Task: estimate the LAK on r2SCAN geometries result for an O atom (bonded to 1 In and 3 Zn; 3.14 Å from the defect) at interstitial H (charge -1; as H on metal; nearest metals In at 1.8 Å, Zn at 2.2 Å, Zn at 2.5 Å, Zn at 3.2 Å and In at 3.3 Å) in amorphous In-Ga-Zn-O (In:Ga:Zn = 5:1:6) (remark: such values missed their lab check; a learned potential made the glass; usually not the lowest form at this charge).
Answer: quadrupole coupling C_Q of ¹⁷O 3.33 MHz

Task: estimate the LAK on r2SCAN geometries result for an O atom (bonded to 3 In and 1 Zn; 3.54 Å from the defect) at an O vacancy (charge 0; the missing O was bonded to 2 In and 3 Zn; nearest metals Zn at 2.0 Å, In at 2.0 Å, Zn at 2.1 Å, In at 2.2 Å and Zn at 2.5 Å) in amorphous In-Zn oxide (In:Zn = 1:2) (remark: such values missed their lab check; a learned potential made the glass; it may ionize in a larger cell).
Answer: quadrupole coupling C_Q of ¹⁷O 1.61 MHz

Q: What does HSE06 on r2SCAN geometries give for an O atom (bonded to 4 In at 2.11 to 2.38 Å) in amorphous InGaZnO₄ with a low mass density of 5.24 g cm⁻³ (undefected host, quenched structure no. 2) (remark: such values missed their lab check; a learned potential made the glass)?
A: The quadrupole coupling C_Q of ¹⁷O is 2.89 MHz.

Task: estimate the HSE06 on r2SCAN geometries result for an O atom (bonded to 4 Zn; 3.29 Å from the defect) at an O vacancy (charge 0; the missing O was bonded to 1 In, 1 Ga and 2 Zn; nearest metals Ga at 1.7 Å, Zn at 1.7 Å, Zn at 1.9 Å, In at 2.8 Å and Ga at 3.5 Å) in amorphous In-Ga-Zn-O (In:Ga:Zn = 1:3:6) (remark: such values missed their lab check; a learned potential made the glass).
Answer: quadrupole coupling C_Q of ¹⁷O 1.62 MHz

Q: What does LAK on r2SCAN geometries give for an O atom (bonded to 1 Ga and 3 Zn; to 1 In, 1 Ga and 2 Zn without the defect; 3.63 Å from the defect) at interstitial H (charge -1; as H on metal; nearest metals In at 1.8 Å, In at 2.5 Å, In at 2.9 Å, In at 3.2 Å and Zn at 3.3 Å) in amorphous In-Ga-Zn-O (In:Ga:Zn = 2:1:3) (remark: such values missed their lab check; a learned potential made the glass; usually not the lowest form at this charge; the sign means little, as η is near 1)?
A: The quadrupole coupling C_Q of ¹⁷O is -1.71 MHz.

Task: estimate the HSE06 on r2SCAN geometries result for an O atom (bonded to 1 In, 1 Ga and 2 Zn at 1.88 to 2.28 Å) in amorphous In-Ga-Zn-O (In:Ga:Zn = 1:1:2) (undefected host, quenched structure no. 2) (remark: such values missed their lab check; a learned potential made the glass).
Answer: quadrupole coupling C_Q of ¹⁷O -3.83 MHz

Task: estimate the LAK on r2SCAN geometries result for an O atom (bonded to 1 In and 3 Zn; 3.68 Å from the defect) at interstitial H (charge -1; as H on metal; nearest metals Zn at 1.7 Å, In at 1.9 Å, In at 2.8 Å, Zn at 3.0 Å and Zn at 3.2 Å) in amorphous In-Ga-Zn-O (In:Ga:Zn = 3:1:2) (remark: such values missed their lab check; a learned potential made the glass; usually not the lowest form at this charge; includes a lasting rearrangement of the glass; the sign means little, as η is near 1).
Answer: quadrupole coupling C_Q of ¹⁷O 3.08 MHz

Q: What does r2SCAN give for an O atom (bonded to 2 In and 1 Ga; 3.32 Å from the defect) at interstitial H (charge -1; as a hydroxyl; nearest metals Ga at 2.4 Å, Ga at 2.5 Å, Ga at 2.5 Å, Ga at 2.8 Å and In at 2.9 Å) in amorphous In-Ga oxide (In:Ga = 1:1) (remark: such values missed their lab check; a learned potential made the glass; it may ionize in a larger cell; metals trap two of the electrons, and in HSE06 such forms are almost never as stable as charge +1; includes a lasting rearrangement of the glass)?
A: The quadrupole coupling C_Q of ¹⁷O is 4.67 MHz and the field-gradient asymmetry η is 0.72.

Task: estimate the HSE06 on r2SCAN geometries result for an O atom (bonded to 1 In and 2 Ga; 3.67 Å from the defect) at interstitial H (charge -1; as H on metal; nearest metals In at 1.8 Å, In at 2.0 Å, Ga at 2.8 Å, In at 3.0 Å and In at 3.6 Å) in amorphous indium gallium oxide with an atomic In:Ga ratio of 1:2 (remark: such values missed their lab check; a learned potential made the glass; usually not the lowest form at this charge; includes a lasting rearrangement of the glass).
Answer: quadrupole coupling C_Q of ¹⁷O 6.50 MHz

Task: estimate the LAK on r2SCAN geometries result for an O atom (bonded to 2 In, 1 Ga and 1 Zn; 2.45 Å from the defect) at interstitial H (charge +1; as a hydroxyl; nearest metals Ga at 2.6 Å, In at 2.6 Å, In at 2.6 Å, In at 3.0 Å and Zn at 3.2 Å) in amorphous In-Ga-Zn oxide (In:Ga:Zn = 3:1:1) (remark: such values missed their lab check; a learned potential made the glass).
Answer: quadrupole coupling C_Q of ¹⁷O 2.90 MHz

Task: estimate the r2SCAN with semicore states result for an O atom (bonded to 3 In at 2.10 to 2.19 Å) in amorphous In-Ga-Zn-O (In:Ga:Zn = 10:1:1) (undefected host, quenched structure no. 2) (remark: such values missed their lab check; a learned potential made the glass).
Answer: quadrupole coupling C_Q of ¹⁷O 4.02 MHz

Task: estimate the HSE06 on r2SCAN geometries result for an O atom (bonded to 4 Zn; 2.81 Å from the defect) at an O vacancy holding one H (charge -1; as H on metal; the missing O was bonded to 1 Ga and 3 Zn; nearest metals Zn at 1.5 Å, Zn at 1.6 Å, Zn at 1.8 Å, Zn at 2.0 Å and Zn at 3.3 Å) in amorphous Ga-Zn oxide (Ga:Zn = 1:2) (remark: such values missed their lab check; a learned potential made the glass; metals trap two of the electrons, and in HSE06 such forms are almost never as stable as charge +1).
Answer: quadrupole coupling C_Q of ¹⁷O 2.58 MHz

Q: What does HSE06 on r2SCAN geometries give for an O atom (bonded to 2 In and 1 Ga; 3.71 Å from the defect) at an O vacancy holding one H (charge +1; as H on metal; the missing O was bonded to 2 Ga and 1 Zn; nearest metals Ga at 1.9 Å, Zn at 1.9 Å, Ga at 2.4 Å, Ga at 3.7 Å and Zn at 3.9 Å) in amorphous In-Ga-Zn-O (In:Ga:Zn = 1:3:2) (remark: such values missed their lab check; a learned potential made the glass)?
A: The quadrupole coupling C_Q of ¹⁷O is -4.05 MHz.

Q: What does r2SCAN give for an O atom (bonded to 1 In, 1 Ga and 1 Zn at 1.96 to 2.04 Å) in amorphous In-Ga-Zn-O (In:Ga:Zn = 5:1:3) (undefected host, quenched structure no. 3) (remark: such values missed their lab check; a learned potential made the glass)?
A: The quadrupole coupling C_Q of ¹⁷O is 4.85 MHz and the field-gradient asymmetry η is 0.45.

Q: What does r2SCAN give for an O atom (bonded to 3 In and 1 Ga; 3.81 Å from the defect) at interstitial H (charge +1; as a hydroxyl; nearest metals Zn at 2.5 Å, Zn at 2.5 Å, Zn at 2.5 Å, Ga at 3.2 Å and Ga at 3.2 Å) in amorphous In-Ga-Zn oxide (In:Ga:Zn = 1:2:1) (remark: such values missed their lab check; a learned potential made the glass)?
A: The quadrupole coupling C_Q of ¹⁷O is -2.98 MHz and the field-gradient asymmetry η is 0.81.

Q: What does r2SCAN with semicore states give for an O atom (bonded to 4 In at 2.10 to 2.22 Å) in amorphous indium zinc oxide with an atomic In:Zn ratio of 1:1 (undefected host, quenched structure no. 1) (remark: such values missed their lab check; a learned potential made the glass)?
A: The quadrupole coupling C_Q of ¹⁷O is -1.65 MHz.